DFT results

compound, symmetry, system, method, remark, result
dibismuth tritelluride (Bi₂Te₃), "R3̄m, #166", +1% biaxial strain in the (0001) plane, LDA, -, calculated HOMO-LUMO gap 0.148 eV
Rb2PtI6, Fm-3m, "neutral I interstitial, 36-atom cell", HSE06, "doubtful: the step to a band edge, which was taken from another method's bands, may not hold here", calculated HOMO-LUMO gap 0.000 eV
Sn₂Mo, "P6₂22, #180", "neutral vacant Mo site (Va_Mo), calculated in a cell of 27 atoms", LDA, -, calculated HOMO-LUMO gap 0.000 eV
GeTe, Cm, "neutral Te vacancy, under -1.6% of biaxial strain in the (10-10) plane, 32-atom cell", SCAN, -, calculated HOMO-LUMO gap 0.107 eV
SiSn, F-43m, "neutral Sn vacancy, 32-atom cell", PBE, "doubtful: the moment doesn't fit the electron count, so bands are partly filled on this k-mesh", calculated HOMO-LUMO gap 0.000 eV
Hg₂CdSeTe₂, "P3m1, #156", -, HSE06, -, calculated HOMO-LUMO gap 0.066 eV
Si₆CGe₅, "Pmm2, #25", "Sb substitutional on Si (Sb_Si) (site 2 of 4), site fraction 1/12", HSEsol, "doubtful: the step to a band edge, which was taken from another method's bands, may not hold here", calculated HOMO-LUMO gap 0.000 eV
CoSb3, Im-3, "neutral Co vacancy, 32-atom cell", mBJ, -, calculated HOMO-LUMO gap 0.000 eV
FePI, Pmn21, "neutral Fe vacancy, 24-atom cell", optB88-vdW, "doubtful: the moment doesn't fit the electron count, so bands are partly filled on this k-mesh", calculated HOMO-LUMO gap 0.000 eV
Cd₂SeTe, "R3m, #160", "Hg substitutional on Cd (Hg_Cd) (next to 1 Se and 3 Te), site fraction 1/14", LDA, -, calculated HOMO-LUMO gap 0.000 eV
AlGaN₂, "P3m1, #156", "neutral interstitial Ga (Gaᵢ), calculated in a cell of 36 atoms", PBE0@PBE, -, calculated HOMO-LUMO gap 1.628 eV; M_tot per cell 1 μ_B; largest single-site spin moment (m_max) 0.133 μ_B
Al₂BAs₃, "P3m1, #156", "neutral vacant Al site (Va_Al) (site 2 of 2), calculated in a cell of 24 atoms", PBE, -, calculated HOMO-LUMO gap 0.000 eV
GeSb2Se2Te2, R3m, "neutral Sb-on-Te antisite (6-fold site), 28-atom cell", LDA, -, calculated HOMO-LUMO gap 0.000 eV
Au2O, Pn-3m, "neutral Au vacancy, 24-atom cell", optB88-vdW, -, calculated HOMO-LUMO gap 0.000 eV
W₂S₃Se, "P3m1, #156", "vanadium substitutional on W (site 2 of 4), 25% V-doped", PBE+D3(BJ), "doubtful: the moment doesn't fit the electron count, so bands are partly filled on this k-mesh", calculated HOMO-LUMO gap 0.000 eV
Si₃C₅, "P4̄3m, #215", "N substitutional on Si (N_Si), site fraction 1/12", r²SCAN0, -, calculated HOMO-LUMO gap 0.000 eV